Simulation summary

- fluorinated m-HfO$_{2}$(-111) at a coverage of 18.3 F atoms nm⁻², F atom (bonded to Xe, and to Hf of the surface) of intact adsorbed XeF2, coverage 0.76 per nm²: r2SCAN ΔSCF on r2SCAN+rVV10 geometries (remark: its lab check passed, but had no case like this; the surface is metastable, as it has a lower form; a bond of the surface opens) core-level F 1s binding energy (from the vacuum level of the adsorbate-free surface, calibrated to one measured line) 692.26 eV
- AlN(0001), with three F for every four top Al atoms, surface F atom (bonded to Al, and to Al of the adsorbate; 0.1 Å below the adsorbate-free surface's top heavy atom; one of 2 alike) beside intact adsorbed AlCl3, coverage 1.00 per nm²: PBEsol ΔSCF on r2SCAN+rVV10 geometries (remark: its lab check passed, but had no case like this; the slab has an unscreened polarization field; partly dissociated, with a bond stretched by over 18%; the slab's own field lowers the top's lines by roughly 0.55 eV against the substrate's; at best metastable, as a reacted form is lower; a bond of the surface opens) core-level F 1s binding energy (from the vacuum level of the adsorbate-free surface, calibrated to one measured line) 693.39 eV
- amorphous SiO$_{2}$ with a surface OH density of 4.1 nm⁻², F atom (in F3Nb; bonded to Nb; one of 3 alike) of the adsorbed product of the step O-H* + O-NbF4* → (O)2NbF3* + HF (earlier: NbF5 monomer binds at O-H and loses F as HF), coverage 0.69 per nm²: HSE06 ΔSCF on r2SCAN+rVV10 geometries (remark: its lab check passed, but had no case like this; one small patch, and a learned potential made the glass; the surface is metastable, as it has a lower form; the product may have lower forms) core-level F 1s binding energy (from the vacuum level of the adsorbate-free surface, calibrated to one measured line) 691.08 eV
- bixbyite (Ia-3) In$_{2}$O$_{3}$ with a hydroxylated (111) face carrying bridging OH at an areal density of 3.4 nm⁻², F atom (in F5W; bonded to W; F-W 1.89 Å) of the adsorbed product of the step O-H* + WF6 → O-WF5* + HF, coverage 0.56 per nm²: r2SCAN ΔSCF on r2SCAN+rVV10 geometries (remark: its lab check passed, but had no case like this; the product may have lower forms; less sure, as electrons probably drifted into a level that the hole pulls down) core-level F 1s binding energy (from the vacuum level of the adsorbate-free surface, calibrated to one measured line) 689.59 eV